{"formula": "w-aluminum nitride", "case": "nearest-neighbor Ti_Al–H_i pair, charge -2, spin 1, about Cs symmetry, nucleus: N with 3 Al at 1.81 to 1.84 Å and 1 Ti at 2.19 Å, 2.19 Å from the atom with the most spin", "xc": "DD-PBE0 on HSE06 geometries", "isotropic ¹⁴N hfcc [MHz]": -2.17, "dipolar hyperfine coupling T of ¹⁴N (A∥ = A_iso + 2T) [MHz]": -0.48, "¹⁴N nuclear quadrupole coupling constant [MHz]": -0.29, "spin density integrated over the atom's Voronoi cell [electrons]": 0.049}
{"formula": "wurtzite gallium(III) nitride", "sg": "#186", "case": "nearest-neighbor Cd_Ga–Ga_i pair, charge +1, spin 1/2, about Cs symmetry, nucleus: N with 4 Ga at 1.94 to 1.95 Å, 5.01 Å from the atom with the most spin, mean of 2 alike", "xc": "HSE", "remark": "this charge is never the stable one", "isotropic ¹⁴N hfcc [MHz]": 4.16, "dipolar hyperfine coupling T of ¹⁴N (A∥ = A_iso + 2T) [MHz]": 0.41, "¹⁴N nuclear quadrupole coupling constant [MHz]": 0.22, "ηQ": 0.41, "spin density integrated over the atom's Voronoi cell [electrons]": 0.009, "atomic s spin population ρs (PAW sphere) [electrons]": 0.001}
{"formula": "hexagonal boron nitride", "case": "nearest-neighbor Mg_B–O_N pair, at the measured lattice, charge -1, spin 1/2, about Cs symmetry, nucleus: N with 3 B at 1.43 to 1.45 Å, 4.11 Å from the atom with the most spin, mean of 2 alike", "xc": "HSE", "isotropic ¹⁴N hfcc [MHz]": 0.65, "dipolar hyperfine coupling T of ¹⁴N (A∥ = A_iso + 2T) [MHz]": 0.13, "¹⁴N nuclear quadrupole coupling constant [MHz]": 0.20, "ηQ": 0.44, "spin density integrated over the atom's Voronoi cell [electrons]": 0.001}